DFT results

Formula; Space group; System; Functional; Result; expt.
Ca4H6BrCl; C2/m; -1.5% uniaxial strain along [010]; DFT (PBEsol); calculated smallest direct gap 1.614 eV; -
SnCdPb₃Te₅; R3m, rhombohedral; -; hybrid DFT (HSE06); calculated smallest direct gap 0.984 eV; -
Hg₃Be₂SSe₄; R3m, rhombohedral; -; hybrid DFT (HSE06); calculated smallest direct gap 0.732 eV; -
ordered Mg₀.₁₂₅Hg₀.₈₇₅Te; I4̄2m, tetragonal; with the lattice vectors of MgCd₇Te₈; hybrid DFT (HSE06); calculated smallest direct gap 0.311 eV; -
Ag₅FBr₄; I4/mmm, tetragonal; -; GFN1-xTB (tight binding); calculated smallest direct gap 1.774 eV; -
Cd5SSeTe3; R3m; -; hybrid DFT (HSE06); calculated smallest direct gap 0.991 eV; -
C₂N₄O₄Te₃; C2/c, monoclinic; +3% strain along [100], no Poisson relaxation; PBEsol+D3(BJ); calculated smallest direct gap 0.821 eV; -
InSc3N4; R3m; +1.2% biaxial strain in the (0001) plane; evGW0@r²SCAN; calculated smallest direct gap 2.585 eV; -
ordered Cd₀.₃Hg₀.₁Zn₀.₆S; Pm, monoclinic; -; hybrid DFT (HSE06); calculated smallest direct gap 2.177 eV; -
ordered Al₀.₆Ga₀.₄P₀.₄As₀.₆; Cm, monoclinic; -; B1WC; calculated smallest direct gap 2.604 eV; -
C2H6Hg; P21/c; -; rVV10; calculated smallest direct gap 3.790 eV; -
TaCu₃S₃Te; R3m, rhombohedral; +2% strain along [11̄00], no Poisson relaxation; hybrid DFT (HSE06); "calculated smallest direct gap 3.128 eV; hole mass (harmonic mean over directions) 0.627 m_e; energy relative to the unstrained cell 1.208 meV/atom; uniaxial stress, positive in tension 1.229 GPa"; -
ordered Ag₂Sn₀.₅Si₀.₅S₃; Cm, monoclinic; -; hybrid DFT (HSE06); calculated smallest direct gap 1.080 eV; -
Hg₂Cd₅STe₆; Cm, monoclinic; +2.4% biaxial strain parallel to (001), zero out-of-plane strain; GW (G₀W₀@r²SCAN); calculated smallest direct gap 0.813 eV; -
Al7P2AsSb4; R3m; -; DFT (r2SCAN); calculated smallest direct gap 0.749 eV; -
Li₅HCl₄; I4/mmm, tetragonal; +1% uniaxial strain parallel to [110]; hybrid DFT (HSE06); "calculated smallest direct gap 5.850 eV; energy relative to the unstrained cell 0.159 meV/atom; uniaxial stress, positive in tension 0.410 GPa"; -
C₉H₃BCl₄F₂N₂; P1̄, triclinic; under an applied pressure of 1.5 GPa; rVV10; calculated smallest direct gap 1.437 eV; -
SnPb₅Se₆; P3̄m1, trigonal; -; hybrid DFT (HSE06); calculated smallest direct gap 0.590 eV; -
ordered Hf₀.₇₅Ti₀.₂₅S₂; -; sheet, with the lattice vectors of Hf₃TiSe₈; HISS; calculated smallest direct gap 2.265 eV; -
IrSbP; P2₁/c, monoclinic; +1.6% biaxial strain parallel to (001), zero out-of-plane strain; TASK; calculated smallest direct gap 1.230 eV; -
SiSe2; P6322; -; PBEsol0; calculated smallest direct gap 2.128 eV; -
Bi₂UO₆; P3̄m1, trigonal; +1.5% biaxial strain parallel to (0001), zero out-of-plane strain; DFT (r2SCAN); calculated smallest direct gap 2.120 eV; -
BiOI; -; sheet, biaxial in-plane strain ε = +0.75%; rSCAN; calculated smallest direct gap 2.182 eV; -
Zn2SnGeN4; Pmn21; -; hybrid DFT (HSE06); calculated smallest direct gap 2.014 eV; -
WO₃; P6₃22, hexagonal; with the lattice vectors of TeO₃; DFT (PBEsol); calculated smallest direct gap 1.660 eV; unstrained WO3 (P21/c): smallest direct gap 3.5 eV (direct optical gap, photoelectrochemical)
C4H5N3O5; P-1; -3.6% biaxial strain in the (001) plane, other dimensions held; DFT (LDA); calculated smallest direct gap 2.536 eV; -
ordered CsK₀.₅Rb₀.₅Se₃; Cm, monoclinic; -; hybrid DFT (HSE06); calculated smallest direct gap 1.871 eV; -
PtNa₂C₆N₆; P3̄1m, trigonal; biaxially strained by +1% in the (0001) plane; SCAN; calculated smallest direct gap 6.206 eV; -
C₆H₈N₂O₂; P2₁/c, monoclinic; biaxially strained by -1% in the (010) plane; r²SCAN0; calculated smallest direct gap 4.177 eV; -
CH₄N₂Se; Pmc2₁, orthorhombic; -; DFT (r2SCAN); calculated smallest direct gap 3.281 eV; -
ordered WS₀.₅SeTe₀.₅; P3m1, trigonal; biaxially strained by +1.6% in the (0001) plane; GLLB-SC; calculated smallest direct gap 0.830 eV; -
Pb₂BaCs₂Te₄; C2/m, monoclinic; +2.4% [001]/[010] shear strain; DFT (PBEsol); calculated smallest direct gap 0.831 eV; -